1. BaSn(IO3)6 in R3: r²SCAN mean atomic volume 16 Å³/atom
2. bismuth indium bromide (BiIn3Br6) in P21/c: r²SCAN+rVV10 number of electrons in occupied 4p states per Br atom 5.3, occupied Br 4p band center relative to the valence band maximum -2.80 eV
3. NaIn2NpBr6 in R3: r²SCAN+U calculated band-gap energy 2.8 eV
4. potassium manganese uranium selenide (K2MnU2Se6) in C2/m: r²SCAN+rVV10 charge-current spin polarization P_j 100 %